First-principles data

Formula; Symmetry; Theory; Hole polaron hopping barrier [eV]
GeHf3O8; I-42m; r²SCAN; 0.22
Mg4ZnO5; C2/m; r²SCAN+rVV10; 0.17